DFT results

crystal, space group, method, remark, incompressibility [GPa], lab value
Ca2CdC3N6, C2/m, DFT (PBEsol), doubtful: it relaxed to a cell whose proportions differ from the given one's by over 8%, 81, -
SrCaYAgSe₄, P2/m, DFT (PBEsol), -, 58, -
Mo₂Ru₃Cu₂Rh, Amm2, PET-OMat-S (machine-learned potential), -, 243, -
Be₂CdZnSe₄, R3m, DFT (PBEsol), -, 65, -
Mg2Pb3S3Se2, R-3m, DFT (PBEsol), -, 62, -
HfZrAg2, P4mm, PET-OMAD-S (machine-learned potential), -, 116, -
TiPtCu₄, F4̄3m, hybrid DFT (HSE06), -, 173, -
Cs2PtCl2Br2, Pmm2, rev-vdW-DF2, -, 12, -
BaMgPd₂Zn, I4̄m2, DFT (PBEsol), -, 64, -
TaNb₂Mo₃, Amm2, DFT (PBEsol), -, 234, -
TaVSi₂As₂, P4mm, PET-OMAD-S (machine-learned potential), -, 156, -
CaZn3Au4, P4/mmm, PET-MAD-S 1.6 (machine-learned potential), -, 88, -
BaCaY₄O₈, F4̄3m, MACE-MPA-0 (machine-learned potential), -, 107, -
SrCaAlGa, F-43m, DFT (PBEsol), -, 36, -
Ba2PtO4, Cmmm, DFT (PBEsol), -, 91, -
CdZnHg₂STe₃, Amm2, Stillinger-Weber (force field), -, 48, -
V3Mo5, P4/mmm, hybrid DFT (HSE06), -, 261, -
YSc₂S₃, P3̄m1, DFT (r2SCAN), -, 103, -
W₂CrFe, Fm3̄m, hybrid DFT (HSE06), -, 232, -
CsRbLiRhBr₆, P3m1, DFT (PBEsol), -, 12, -
CuCdGaS₃, Cm, DFT (PBEsol), -, 76, -
YIn₂Ga₂N₅, Imm2, DFT (PBEsol), -, 146, -
Rh, R-3m, DFT (r2SCAN), -, 282, "Rh (Fm-3m): bulk modulus 270.4 GPa (298 K, isothermal)"
NaAlSbH, P6₃mc, DFT (PBEsol), -, 29, -
LiScSTe, P3m1, HISS, -, 48, -
In₃BP₄, Amm2, DFT (PBEsol), -, 75, -
Al₃B₃As₄Sb₂, P3m1, SevenNet-l3i5+D3(BJ) (machine-learned potential), -, 74, -
Ga9NAs8, P31m, DFT (PBEsol), -, 75, -
SnSi₅C₆, P1, PET-OMat-S (machine-learned potential), -, 173, -
CoPt₈, I4/mmm, DFT (PBEsol), -, 279, -
InAl₇N₅AsP₂, Pm, MACE-MPA-0 (machine-learned potential), -, 125, -
LaRu₂Ga₂C, P4/mmm, DFT (PBEsol), -, 166, -